{"compound": "C15 KBi2", "system": "+3.6% isotropic strain within the (001) plane", "method": "DFT-PBEsol", "remark": "doubtful", "density of states within about 0.2 eV of the Fermi level [states/eV per atom]": 0.589}